Computed values

Task: estimate the DFT-HSE06 result for Mo2RhCu5 [Amm2] (on the lattice of Mo2RhCo5).
Answer: theoretical E_gap 0.00 eV

Q: What does DFT-HSE06 give for YLuAu2In4 [Amm2]?
A: The density of states N(E) averaged over approximately E_F ± 0.2 eV is 0.342 states/eV per atom.

Q: What does DFT-r2SCAN give for Au₂CdSiS₄ [I4̄2m]?
A: The ΔH_f is -0.38 eV per atom.

Task: estimate the DFT-PBEsol result for K2SnF6 [Fm-3m].
Answer: CBM effective mass 0.71 m0